the reaction AlH2(acac)* → AlH2* + acac* on Al-terminated θ-CuAl2(001), acac: acetylacetonate / rev-vdW-DF2 (remark: this method missed its lab check; the surface itself rearranges; DFT didn't follow the whole path) / activation barrier from the adsorbed reactant: 0.99 eV
polar o-phase of Hf$_{0.5}$Zr$_{0.5}$O$_{2}$ (Pca2₁), biaxially strained (+1%) (111) film, one Hf$_{16}$Zr$_{16}$O$_{64}$ special quasi-random supercell, monodomain state, direction 1 the long axis and direction 3 the polar axis, with P measured from fluorite / r2SCAN+rVV10 (remark: not checked against measurements) / elastic constant C44: 90 GPa / elastic constant C55: 87 GPa / elastic constant C66: 127 GPa
Cu$_{2}$O(100) model of the Cu native oxide, with 5.6 bridging OH sites per nm², H2 adsorbed on a full inhibitor layer of bis(dimethylamino)dimethylsilane (bound by SiMe2(NMe2)2 + H* → SiC4H12N* + C2H7N; 1.4 per nm²), supercell area of 1.43 nm² / r2SCAN+rVV10 / change in the cell's dipole moment on adsorption (positive if its positive end points outward): -0.03 e Å / zero-point correction to the adsorption energy: 0.07 eV / harmonic entropy of adsorption (250 °C, 1 bar): -81 J/(mol K)
sinoite (disilicon dinitride oxide), B replacing O (B$_\text{O}$) / DFT (r2SCAN) (remark: the spin is unsure) / local moment on the B atom (charge -1, in its PAW sphere): 0.63 μB / local moment on the B atom (charge -2, in its PAW sphere): 0.31 μB
reaction Hf(N(CH3)2)2(NH2)* → Hf(N(CH3)2)2* + NH2* on Hf/N-terminated HfN(100) / r2SCAN+rVV10//rev-vdW-DF2 (remark: the same calculation in rev-vdW-DF2 missed its lab check; the program warned about an electronic state) / activation barrier from the adsorbed reactant: 0.89 eV
m-hafnia, C interstitial defect (C$_\text{i}$), spin-polarized, total moment 0 μB at charge state 0 and 1 μB at charge state -1, not the lowest-energy structure but a metastable one at charge state -1 / HISS + one-dimensional multiphonon theory with HSE06 coupling (remark: a lower electronic state was found; one charge is never the lowest (negative U); such values missed their lab check badly, and real capture can be far faster) / direct multiphonon capture cross-section at 300 K (electron capture at charge 0): 3.7e-16 cm²
Al (aluminum) [Fm$\bar{3}$m], cleavage fracture on a (111) plane decorated with Mg_Al substitutional defects, Mg areal density 3.63 nm⁻², i.e. 1 per 4 in-plane primitive cells, uncharged cell, interlayer spacing 2.30 Å at the cut / DFT (r2SCAN) / traction (at a rigid opening of 0.25 Å): 10.0 GPa / traction (at a rigid opening of 0.45 Å): 12.4 GPa / traction (at a rigid opening of 0.49 Å): 12.4 GPa / traction (at a rigid opening of 0.65 Å): 11.8 GPa / traction (at a rigid opening of 0.9 Å): 9.59 GPa / traction (at a rigid opening of 1.4 Å): 5.51 GPa
gaseous ReO2Cl, name: chlorodioxorhenium / ωB97X-D3(BJ) / Re-O distance (center to ligand): 1.675 Å / Re-Cl distance: 2.209 Å / Cl-Re-O angle: 123 degrees / O-Re-O angle: 114 degrees
wurtzite GaN [P63mc], vacancy of N, net spin 1 μB at charge +2 and 0 μB at charge +1 / HISS (remark: one charge is never the lowest (negative U); such values missed their lab check) / vertical emission energy if radiative (electron capture at charge +2): 2.19 eV / vertical photoionization energy (hole release from charge +2): 1.87 eV
alpha-quartz silicon dioxide, N–P defect pair (N$_\text{O}$–P$_\text{Si}$), charge -1, spin 1/2, about C1 symmetry, nucleus: Si with 4 O at 1.60 to 1.63 Å, 2.98 Å from the atom with the most spin / PBEsol on HSE06 geometries (remark: this charge is never the stable one) / net spin on the atom (in its Voronoi cell): 0.005 electrons
F at the Σ11 (113)[1-10] symmetric tilt grain boundary in fcc Ir, one solute atom per 0.86 nm² / DFT (r2SCAN) (remark: this method missed its lab check) / segregation energy from a substitutional site in bulk Ir (negative if bound) (most stable site): -1.23 eV
amorphous InGaZnO4, In atom (neighbours O at 2.05, 2.11, 2.12, 2.27 and 2.33 Å; nearest metal Zn at 3.10 Å; 2.47 Å from the defect) at interstitial H (charge 0; as H on metal; nearest metals Zn at 1.8 Å, Zn at 2.4 Å, Ga at 2.4 Å, In at 2.5 Å and In at 2.9 Å) / HSE06 on r2SCAN geometries (remark: a learned potential made the glass; this method's Ga and In couplings were 30 to 70% too small in two measured radicals; the isotropic part lacks core polarization; this form is never the stable one in HSE06) / isotropic ¹¹⁵In hyperfine coupling: -96.0 MHz / principal ¹¹⁵In hyperfine value (smallest in size): -89.0 MHz / principal ¹¹⁵In hyperfine value (middle in size): -99.0 MHz / principal ¹¹⁵In hyperfine value (largest in size): -101 MHz
SiC (silicon carbide) [P6$_{3}$mc], polytype 4H, shear plane (10$\bar{1}$0), shear direction [0001], other σ$_{ij}$ = 0 / DFT (r2SCAN) / stiffness of the softest long-wavelength acoustic wave (at 28% shear strain): 7.4 GPa
gas-phase dissociation InMeBr → InBr + CH3 / B2GP-PLYP-D3(BJ)//ωB97X-D3(BJ) (remark: not checked against measurements) / bond dissociation energy at 0 K: 0.51 eV
gas-phase ligand exchange MoCp2Cl2 + AlH3 → MoHCp2Cl + AlH2Cl / PBE0-D3(BJ)//ωB97X-D3(BJ) (remark: not checked against measurements) / activation enthalpy at 298 K (from separated reactants, singlet path): -4.1 kJ/mol
clean Cu(111), reaction Ru(dmbd)(CO)3 → Ru(dmbd)(CO)2* + CO* (Ru(dmbd)(CO)3 = tricarbonyl(2,3-dimethylbutadiene)ruthenium) at a full inhibitor layer of acetylacetone (enol) (bound by Hacac → C5H7O2* + ½ H2; 2.7 per nm²), less one molecule per cell,, supercell area of 1.48 nm² / optB88-vdW//r2SCAN+rVV10 (remark: not checked against measurements; from a constrained structure, not a true saddle; the inhibitors move aside, over an unknown barrier) / transition-state energy (relative to the separated reactants): -0.57 eV / activation barrier (from the adsorbed state): 0.58 eV
aqueous reaction Si(NH$_{2}$)$_{3}$-NHSiF$_{3}$ + HF$_{2}$⁻ (Si–N scission, SiN_x cluster model), 3 extra explicit H2O, [etchant] = 1 M, associative pathway / PBE0-D3(BJ)/SMD//B3LYP-D4 (remark: this method missed its lab check; probably overstates the barrier, as another protonated group would leave first; ωB97M-V's Si-N barriers are far below those from measured etch rates) / Gibbs energy barrier at 25 °C (largest rise from the reactants or any minimum reached first): 69.5 kJ/mol / log10 of the Eyring rate per bond in s⁻¹ (25 °C, 1 mol/L of etchant): 0.6
reaction ring-C6* → chain-C6* on Ni/Si-terminated NiSi(111), chain-C6: a chain of bare carbon atoms, ring-C6: a ring of bare carbon atoms / r2SCAN+rVV10//rev-vdW-DF2 (remark: the same calculation in rev-vdW-DF2 missed its lab check; the surface itself rearranges) / activation barrier from the adsorbed reactant: 2.14 eV
gaseous GaMePh, name: methyl(phenyl)gallium / ωB97M-V without VV10//ωB97X-D3(BJ) / dipole moment: 0.51 D
H interstitial in amorphous In-Ga-Zn-O (In:Ga:Zn = 1:4:1), N = 174 atoms, sample 6 / DD-PBE0 (remark: a learned potential made the glass; the activation energy is too high, to judge by measurements) / long-range migration barrier from the deepest site (charge +1): 1.53 eV
bond cleavage in MoO$_{2}$(NH)* yielding MoO(NH)* and O* on the Mo/N-terminated (001) facet of β-phase Mo$_{2}$N / RPBE//rev-vdW-DF2 (remark: the saddle has no imaginary mode on a rigid slab) / activation barrier from the adsorbed reactant: 0.94 eV
β-Si3N4(0001) with 6.0 NH2 and 6.0 NH per nm², reaction N-Zr(C5H5)(NMe2)2* + NH3 → N-Zr(C5H5)(NH2)(NMe2)* + HNMe2 (co-reactant's ligand exchange; following N-H* + ZrCp(NMe2)3 → N-Zr(C5H5)(NMe2)2* + HNMe2; the grafted Zr is bonded to one NH of the surface), 1.50 nm² cell / transition-state theory on ωB97M-V//r2SCAN+rVV10 with a CCSD(T) cluster correction (remark: r2SCAN+rVV10 missed its lab check on barriers) / log10 of the rate of crossing the barrier in s⁻¹ (from the gas at 1 Torr, per free site, 100 °C): -3.8 / log10 of the rate of crossing the barrier in s⁻¹ (from the gas at 1 Torr, per free site, 200 °C): -2.5 / log10 of the rate of crossing the barrier in s⁻¹ (from the gas at 1 Torr, per free site, 300 °C): -1.7 / log10 of the rate of crossing the barrier in s⁻¹ (from the gas at 1 Torr, per free site, 400 °C): -1.1 / log10 of the rate constant of crossing the barrier in s⁻¹ (from the adsorbed state, 100 °C): 3.8 / log10 of the rate constant of crossing the barrier in s⁻¹ (from the adsorbed state, 200 °C): 5.8
NiAl [Pm-3m], randomly placed Al atoms on Ni sites, 11.8 per 100 lattice sites, or 24% of the Ni sites / LDA on PBEsol geometries (remark: a cell changed shape, which a film might not allow) / density of states at the Fermi level: 0.30 states/(eV atom)
wurtzite Zn0.67Mg0.33O with Sn on 4.17% of the cation sites and compensating vacancies on 4.17% of the cation sites, stress-free, one quasi-random Zn28Mg16Sn2O48 cell / r2SCAN+rVV10 (remark: not checked against measurements) / longitudinal sound speed along c at open circuit: 5.79 km/s